| crystal | symmetry | system | functional | result |
|---|---|---|---|---|
| FePtPdNi | Pmmm | +1.5% biaxial (010) strain at constant perpendicular cell length | GGA-PBEsol | avg. NN distance r_NN 2.638 Å; minimum first-shell distance around Fe 2.638 Å; largest Fe–ligand distance in the first coordination shell 2.705 Å |
| Fe2CoPd | P4/mmm | in the unit cell of Fe2CoNi | GGA-PBEsol | avg. NN distance r_NN 2.462 Å; average nearest-neighbor distance at the 12-coordinate Pd site 2.482 Å |